Calculated properties

Q: What does TPSS give for CoNiGeSi in #4 (+3.6% uniaxial strain along [010])?
A: The D(E) averaged from about 0.2 eV below to about 0.2 eV above EF is 0.462 states/eV per atom, the strain energy is 7.046 meV atom⁻¹ and the uniaxial stress σ (positive in tension) is 6.315 GPa.

Task: estimate the PBE+D3(BJ) result for Cu3CSe in #47.
Answer: D(E) averaged from about 0.2 eV below to about 0.2 eV above EF 0.729 states/eV per atom

Task: estimate the PBEsol result for Co3Si in P63/mmc (spins alternating (0001) planes).
Answer: D(E) averaged from about 0.2 eV below to about 0.2 eV above EF 1.073 states/eV per atom, highest spin moment of any atom 0.002 μB and ΔE vs. the FM-initialized calculation -17.66 meV per Co atom

Q: What does SCAN give for W2N (ditungsten nitride) in #141 (on the lattice of Ti2N)?
A: The D(E) averaged from about 0.2 eV below to about 0.2 eV above EF is 0.638 states/eV per atom.

Task: estimate the rSCAN result for FePt2Ni in #123.
Answer: D(E) averaged from about 0.2 eV below to about 0.2 eV above EF 0.583 states/eV per atom, average vF 4.387 10⁵ m/s, near-EF spin polarization -53.35 % and highest spin moment of any atom 3.400 μB

Task: estimate the PBEsol result for TaHf2VC2 in Cm.
Answer: D(E) averaged from about 0.2 eV below to about 0.2 eV above EF 0.661 states/eV per atom

Task: estimate the r²SCAN result for hexagonal close-packed elemental lithium (+5.4% shear strain between [11-20] and [1-100]).
Answer: D(E) averaged from about 0.2 eV below to about 0.2 eV above EF 0.449 states/eV per atom, average vF 8.467 10⁵ m/s, strain energy 1.614 meV atom⁻¹ and σ_shear 0.381 GPa

Task: estimate the PBEsol result for SnTaSeTe3 in #156.
Answer: D(E) averaged from about 0.2 eV below to about 0.2 eV above EF 0.815 states/eV per atom

Q: What does optB88-vdW give for Au3Sb in #187?
A: The D(E) averaged from about 0.2 eV below to about 0.2 eV above EF is 0.360 states/eV per atom.

Q: What does SCAN give for ordered Hf0.5Zr0.5WP2 in #25 (-1.5% biaxial strain in the (010) plane) (remark: doubtful)?
A: The D(E) averaged from about 0.2 eV below to about 0.2 eV above EF is 0.114 states/eV per atom.

Task: estimate the r²SCAN result for NbO2 in I41/amd (-1.5% biaxial strain in the (001) plane).
Answer: D(E) averaged from about 0.2 eV below to about 0.2 eV above EF 0.210 states/eV per atom

Task: estimate the PBEsol result for MoFe2B4 in Immm.
Answer: D(E) averaged from about 0.2 eV below to about 0.2 eV above EF 0.537 states/eV per atom, near-EF spin polarization -62.44 % and highest spin moment of any atom 0.717 μB

Task: estimate the PW91 result for PtSi in P213.
Answer: D(E) averaged from about 0.2 eV below to about 0.2 eV above EF 0.240 states/eV per atom

Q: What does WC give for Ba2TiRuO6 in #123?
A: The D(E) averaged from about 0.2 eV below to about 0.2 eV above EF is 0.367 states/eV per atom, the near-EF spin polarization is 18.17 % and the highest spin moment of any atom is 0.491 μB.

Task: estimate the PBEsol+SOC result for Ag6ZnSn in #25 (at 10 GPa).
Answer: D(E) averaged from about 0.2 eV below to about 0.2 eV above EF 0.314 states/eV per atom

Q: What does PBE give for LaNbSe4 in #115?
A: The D(E) averaged from about 0.2 eV below to about 0.2 eV above EF is 0.279 states/eV per atom.

Task: estimate the PBEsol result for BAlPSb in #25.
Answer: D(E) averaged from about 0.2 eV below to about 0.2 eV above EF 0.302 states/eV per atom and average vF 5.860 10⁵ m/s

Task: estimate the LDA result for a sheet of TiSnTaSe6 (on the lattice of TiSnTaS6).
Answer: D(E) averaged from about 0.2 eV below to about 0.2 eV above EF 0.274 states/eV per atom

Q: What does PBE give for WC-type MoN in P-6m2 (+1.5% biaxial strain in the (0001) plane)?
A: The D(E) averaged from about 0.2 eV below to about 0.2 eV above EF is 0.576 states/eV per atom, the average vF is 5.930 10⁵ m/s, the strain energy is 8.817 meV atom⁻¹ and the average in-plane stress (σxx + σyy)/2 (tensile > 0) is 8.795 GPa.

Q: What does TPSS give for Ta2GeTe in #44 (+3% biaxial strain in the (010) plane, other dimensions held)?
A: The D(E) averaged from about 0.2 eV below to about 0.2 eV above EF is 0.263 states/eV per atom and the average vF is 3.786 10⁵ m/s.

Task: estimate the optB88-vdW result for ZrTe2 (zirconium(IV) telluride) in #164.
Answer: D(E) averaged from about 0.2 eV below to about 0.2 eV above EF 0.303 states/eV per atom and average vF 4.284 10⁵ m/s

Task: estimate the PBE result for Y2Ni3PCl in #160 (+1% uniaxial strain along [0001]).
Answer: D(E) averaged from about 0.2 eV below to about 0.2 eV above EF 0.504 states/eV per atom, strain energy 0.120 meV atom⁻¹ and uniaxial stress σ (positive in tension) 0.348 GPa

Task: estimate the RPBE result for Fe3Sn in #194 (no spin).
Answer: D(E) averaged from about 0.2 eV below to about 0.2 eV above EF 2.947 states/eV per atom

Task: estimate the PBEsol result for a 2D slab of WTe2 (tungsten(IV) telluride) (+2% uniaxial strain in its plane, at right angles to a shortest lattice vector).
Answer: D(E) averaged from about 0.2 eV below to about 0.2 eV above EF 0.192 states/eV per atom

Q: What does PBEsol give for Cu2AuIn in F-43m (at 12 GPa)?
A: The D(E) averaged from about 0.2 eV below to about 0.2 eV above EF is 0.249 states/eV per atom and the average vF is 13.17 10⁵ m/s.

Task: estimate the PBEsol result for TlScTe2 in P4/mmm (remark: doubtful).
Answer: D(E) averaged from about 0.2 eV below to about 0.2 eV above EF 0.630 states/eV per atom

Task: estimate the PW91 result for a sheet of In2PbGeI2.
Answer: D(E) averaged from about 0.2 eV below to about 0.2 eV above EF 0.508 states/eV per atom

Q: What does PBE give for W6Ag in Fmmm (-0.8% biaxial strain in the (100) plane)?
A: The D(E) averaged from about 0.2 eV below to about 0.2 eV above EF is 0.520 states/eV per atom and the average in-plane stress (σxx + σyy)/2 (tensile > 0) is -3.132 GPa.

Q: What does PBEsol give for Ru4RhCo3 in #25 (+2% biaxial strain in the (001) plane, other dimensions held)?
A: The D(E) averaged from about 0.2 eV below to about 0.2 eV above EF is 1.212 states/eV per atom, the near-EF spin polarization is -0.62 %, the highest spin moment of any atom is 1.210 μB and the average in-plane stress (σxx + σyy)/2 (tensile > 0) is 12.43 GPa.

Task: estimate the WC result for B2 AuZn in #221.
Answer: D(E) averaged from about 0.2 eV below to about 0.2 eV above EF 0.231 states/eV per atom and average vF 14.98 10⁵ m/s

Task: estimate the r2SCAN+rVV10 result for LaTiO2Te in P4/mmm.
Answer: D(E) averaged from about 0.2 eV below to about 0.2 eV above EF 0.424 states/eV per atom

Task: estimate the PBE+SOC result for ordered Zr0.5Ti0.5Si in #11.
Answer: D(E) averaged from about 0.2 eV below to about 0.2 eV above EF 0.302 states/eV per atom